First-principles data

compound  case  method  remark  nearest Si neighbour distance from the Ag solute [angstrom]  nearest Ru neighbour distance from the Ag solute [angstrom]  nearest C neighbour distance from the Ag solute [angstrom]  Bader charge of the Ag solute [e]  on-site moment of the Ag solute by Hirshfeld population analysis [μ_B]  V_Voronoi of the Ag solute [Å^3]
silver at the coincidence-lattice interface between Ru(0001) and the Si-terminated (111) face of cubic 3C-SiC  most stable site, one solute atom per 0.76 nm², matched at 4:3 surface cells, rotated by 30°, SiC strained by 1.4% and 1.4%  r2SCAN  an idealized interface, with no sites tried inside the SiC  2.43  2.74  3.23  -0.26  0.00  15.1